When a near-interface V_O–F defect in an a-Al2O3/ML WSe2 stack (within non-crystalline Al2O3, 1.7 Å from interface no. 1) is calculated with HSE06+D3(BJ) (remark: one site in one model; a lower structure may be missing; not checked against measurements), the binding energy (positive if bound) relative to interstitial F 4.1 Å into the amorphous Al2O3 (Fermi level at the VBM of monolayer WSe2) is 3.94 eV.